Simulation summary

The (11-20) surface of wurtzite AlN (P63mc) (11.0 Å film) was studied in HSE06 hybrid DFT, where its theoretical smallest direct gap equals 4.176 eV. Measurements on bulk AlN (wurtzite, P63mc) find a band gap of 6.2 eV (300 K, direct).